Calculated properties

Compound  Case  Functional  Remark  Result
amorphous HfO2 with 6.7 OH/nm²  reaction O-H* + Hf(OtBu)4 → O-Hf(OtBu)3* + tBuOH (Hf(OtBu)4 = tetrakis(tert-butoxo)hafnium) at a full inhibitor layer of trimethoxy(propyl)silane (bound by Si(nPr)(OMe)3 + H* → SiC5H13O2* + CH4O; 2.5 per nm²), less one molecule per cell,, 1.19 nm² cell  ωB97M-V//r2SCAN+rVV10  not checked against measurements; one patch of a glass that a learned potential made  final-state energy with products adsorbed, relative to reactants at infinite separation -0.88 eV; reaction energy between isolated reactants and isolated products -0.06 eV
OH-terminated α-cristobalite SiO2(101) with 4.9 OH nm⁻² as single silanols  reaction O-SiH2(NEt2)* + NH2 → O-SiH2(NEtCHMe)* + NH3 (hydrogen abstraction by a radical; following O-H* + SiH2(NEt2)2 → O-SiH2(NEt2)* + HNEt2; the grafted Si is bonded to one O of the surface), 1.63 nm² cell  RPBE//r2SCAN+rVV10  not checked against measurements  reaction energy with reactants and products at infinite separation -0.73 eV; reaction energy from isolated reactants to adsorbed products (before desorption) -0.71 eV; energy change on desorption of the product molecule (adsorbed → gas) -0.02 eV
NH3* dissociation to NH2* + H* on Cl/Mo(110) with 8.9 Cl atoms/nm²  1.12 nm² cell  optB88-vdW//rev-vdW-DF2  not checked against measurements; the layer rearranges into a higher form than its reference, and a lower one may exist  energy change of the surface reaction, each species adsorbed on its own 0.12 eV
Si(100)-(2×1), with one H on each dimer atom  reaction Si-H* + SiH4 → Si-SiH3* + H2, 1.18 nm² cell  ωB97M-V//r2SCAN+rVV10 with a CCSD(T) cluster correction  not checked against measurements  final-state energy with products adsorbed, relative to reactants at infinite separation -0.18 eV; reaction energy between isolated reactants and isolated products -0.14 eV; energy cost of desorbing the volatile by-product 0.04 eV
elementary step CHNH2* → NH2* + CH* on Al-terminated γ-phase TiAl(110)  -  r2SCAN+rVV10//rev-vdW-DF2  not checked against measurements; the slab's lower magnetic state isn't used  energy change of the surface reaction, each species adsorbed on its own -1.46 eV
reaction AlCpI* → AlI* + (Cp)* on Al/Sc-terminated Al3Sc(111)  -  RPBE//rev-vdW-DF2  this method puts whole depositions too far uphill  energy change of the surface reaction, each species adsorbed on its own -0.55 eV
amorphous TiO2 with 4.1 OH/nm²  reaction [C4H12NSi]* + Ru(tmm)(CO)3 → [C4H12NSi]Ru(tmm)(CO)2* + CO (Ru(tmm)(CO)3 = tricarbonyl(trimethylenemethane)ruthenium) at a full inhibitor layer of bis(dimethylamino)dimethylsilane (bound by SiMe2(NMe2)2 + H* → SiC4H12N* + C2H7N; 2.0 per nm²), 1.46 nm² cell  rev-vdW-DF2//r2SCAN+rVV10  not checked against measurements; one patch of a glass that a learned potential made  final-state energy with products adsorbed, relative to reactants at infinite separation 0.61 eV; reaction energy between isolated reactants and isolated products 0.76 eV
clean Ru(0001)  reaction C5H9O2* → C5H9O* + O* at a full inhibitor layer of pivalic acid (bound by tBuCOOH → C5H9O2* + ½ H2; 3.8 per nm²), 1.57 nm² cell  RPBE//r2SCAN+rVV10  r2SCAN+rVV10 missed its lab check on layers' densities and losses; the products may lie far above their lowest places  ΔEr (products adsorbed on the surface) 0.78 eV
loss of one H atom from adsorbed CH2C(C)OH to the Rh(211) surface, leaving CHC(C)OH* and H*  -  r2SCAN+rVV10//rev-vdW-DF2  not checked against measurements; the slab's lower magnetic state isn't used  energy change of the surface reaction, each species adsorbed on its own -0.51 eV
clean AlN(10-10) surface  etch step HF(g) → F (on 1 Al) + H (on 1 N) (HF splitting its H-F bond, starting over Al and N), 0.93 nm² cell  r2SCAN+rVV10  not checked against measurements  energy of reaction (infinitely separated reactants to product) -3.71 eV
the reaction Ir(hfac)* + H* → Ir* + Hhfac* on Ir(211)  Hhfac: hexafluoroacetylacetone (enol), hfac: hexafluoroacetylacetonate  r2SCAN+rVV10//rev-vdW-DF2  this method puts whole depositions too far uphill  energy change of the surface reaction, each species adsorbed on its own 0.51 eV
amorphous Al2O3 with 7.2 OH/nm²  reaction O-H* + butanal → O-(butanal·H)*, 1.11 nm² cell  ωB97M-V//r2SCAN+rVV10  not checked against measurements; includes a surface proton's move; one patch of a glass that a learned potential made; other bonds change too; the slab has a lower form  final-state energy with products adsorbed, relative to reactants at infinite separation -0.32 eV
the reaction SiBr4* → SiBr3* + Br* on Si-terminated TiSi(210) (axes b < c < a)  -  r2SCAN+rVV10//rev-vdW-DF2  not checked against measurements  energy change of the surface reaction, each species adsorbed on its own -1.91 eV
fluorosilicate glass (SiOF) with 7% F (modelled as Si36F8O68)  reaction Si-F + HBr → Si-Br + HF of one molecule with one Si-F bond, mean over 3 typical bonds  PBE0-D3(BJ) on r2SCAN+rVV10 geometries  the same calculation in r2SCAN+rVV10 missed its lab check on reaction energies; the glass is a bond-switching model  net reaction energy (zero at infinitely separated molecule and glass, byproduct evolved as free gas, exothermic negative) 0.63 eV
the reaction CH2CCHCCH* → CHCCHCCH* + H* on Al-terminated RuAl(100)  -  RPBE//rev-vdW-DF2  not checked against measurements  energy change of the surface reaction, each species adsorbed on its own 0.07 eV
OH-terminated a-MoO3 (4.1 OH/nm²) as a model for molybdenum native oxide  reaction [C4H9S]* + MoO2Cl2 → Cl* + [C4H9S]MoO2Cl at a full inhibitor layer of butanethiol (bound by BuSH + OH* → C4H9S* + H2O; 4.1 per nm²), less one molecule per cell,, 1.46 nm² cell  r2SCAN+rVV10  not checked against measurements; in the adsorbed product the ligand only bridges to the surface; one patch of a glass that a learned potential made  final-state energy with products adsorbed, relative to reactants at infinite separation -0.02 eV